Simulation summary

Calculations on the (101̄1) surface plane of Co₁₂NdB₆ (R3̄m) (a half-occupied layer of Nd termination above 2 Co) with r2SCAN yield an outer atoms move out from slab middle (Nd) of -0.27 Å.

Calculations on the (001) surface plane of PdTiSi (Pnma) (Pd termination above Si) with r2SCAN yield an outer atoms move out from slab middle (Pd) of -0.13 Å.

With r2SCAN+rVV10, we obtain for the (100) surface of La6P2Te3S (C2/m) (ending in La over PTe, La, La and TeS) an outer atoms move out from slab middle (La) of -0.19 Å.

With r2SCAN, we obtain for the (001) surface plane of potassium metaarsenate (P2₁2₁2₁) (O termination above K) an outer atoms move out from slab middle (O) of -0.15 Å.